With HISS, we obtain for an O vacancy near the (11̄00)-oriented 4H-SiC/SiO₂ interface (4.6 Å into the amorphous SiO2 from interface 2, at a site bonded to 2 Si) (remark: one site in one model; one charge is only metastable; the same calculation in HSE06 missed its lab check) a thermodynamic transition level ε(0/-1) relative to the 4H-SiC valence band maximum of 3.82 eV and a thermodynamic transition level ε(-1/-2) relative to the 4H-SiC valence band maximum of 4.36 eV.